Computed values

According to r²SCAN, Be2Al2Si2P5N (P1) has a lattice parameter along the a axis of 6.165 Å, a lattice constant b of 6.166 Å, a unit-cell edge length c of 6.786 Å, a mass density of 2.571 g/cc, a mean nearest-neighbour (NN) spacing of 2.044 Å and a minimum first-shell coordination distance d_min of N of 1.862 Å.